Nb5Pd (Cmmm); rSCAN (remark: doubtful: it includes the strain energy of another functional's geometry); formation enthalpy -0.11 eV atom⁻¹
Ca2Ag2MnNi7 (Pm); r2SCAN+rVV10; formation enthalpy -0.03 eV atom⁻¹
Au8Zn2Mg (C2/m); SOGGA11; formation enthalpy -0.26 eV atom⁻¹
In2AlPAs2 (Pm); DFT-PBEsol; formation enthalpy -0.27 eV atom⁻¹
PtCu2Al3 (P-3m1); PET-OMat-S (machine-learned potential); formation enthalpy -0.48 eV atom⁻¹
AgCu2SbS4 (I-42m); DFT-r2SCAN; formation enthalpy -0.28 eV atom⁻¹
Eu2Au4AgSn3 (P-4m2); PET-OMat-S (machine-learned potential); formation enthalpy -0.54 eV atom⁻¹
CaCoC (P4/nmm); DFT (LDA) (remark: doubtful: it includes the strain energy of another functional's geometry); formation enthalpy -0.22 eV atom⁻¹
ScGa2 (P6/mmm); MACE-MPA-0 (machine-learned potential); formation enthalpy -0.56 eV atom⁻¹
LaAu4Pb3 (P4/mmm); DFT-r2SCAN; formation enthalpy -0.28 eV atom⁻¹
C6H17PN2O5 (P-1); rVV10 (remark: doubtful: the cell isn't fully relaxed); formation enthalpy -0.60 eV atom⁻¹
HfNbSe4 (P-3m1); vdW-DF3-opt2; formation enthalpy -1.09 eV atom⁻¹
Ba2LaNbO6 (C2/m); DFT-HSE06 (remark: doubtful: it includes the strain energy of another functional's geometry); formation enthalpy -3.18 eV atom⁻¹
CrMo2SiN2 (P4mm); LAK (remark: doubtful: it includes the strain energy of another functional's geometry); formation enthalpy -0.09 eV atom⁻¹
Mg3GaSn4 (Pmmm); DFT-r2SCAN; formation enthalpy -0.01 eV atom⁻¹
Sc3CuAu (P2/m); PET-OMat-S (machine-learned potential); formation enthalpy -0.34 eV atom⁻¹
Mg2Pt4AlGa3 (C2/c); DFT-PBEsol; formation enthalpy -0.72 eV atom⁻¹
In2SnTe (I-42d); DFT-r2SCAN; formation enthalpy -0.24 eV atom⁻¹
CsIn5S8 (C2/m); MACE-MPA-0 (machine-learned potential); formation enthalpy -0.68 eV atom⁻¹
Mo2Re2FeCoGa2 (P-4m2); BEEF-vdW (remark: doubtful: it includes the strain energy of another functional's geometry); formation enthalpy 0.09 eV atom⁻¹
Ag7In (Fm-3m); rVV10 (remark: doubtful: it includes the strain energy of another functional's geometry); formation enthalpy 0.00 eV atom⁻¹
Co3Si (Cmcm); DFT-PBEsol; formation enthalpy -0.37 eV atom⁻¹
NbMoAl6 (P4/mmm); DFT-r2SCAN; formation enthalpy -0.39 eV atom⁻¹
TaNb2WCo8 (P3m1); MACE-MPA-0 (machine-learned potential); formation enthalpy -0.13 eV atom⁻¹